{"formula": "hydroxylated m-HfO2(-111) slab with 2.3 singly coordinated and 2.3 bridge-bonded OH groups per nm² of surface", "case": "surface Hf atom (bonded to 6 O, and to O of the adsorbate; 1.6 Å below the adsorbate-free surface's top heavy atom; one of 2 alike) beside the adsorbed product of the step O-Si(OEt)3* + H2O → O-Si(OH)(OEt)2* + EtOH (earlier: Si(OEt)4 binds at O-H and loses OEt as EtOH), coverage 0.76 per nm²", "xc": "r2SCAN ΔSCF on r2SCAN+rVV10 geometries", "remark": "its lab check passed, but had no case like this; its calibration, in a metal, may not carry over; the product may have lower forms; less sure for a transition metal in a compound", "Hf 4f7/2 core ionization energy (relative to the vacuum level of the surface with no adsorbate, calibrated using one experimental peak) [eV]": 21.51}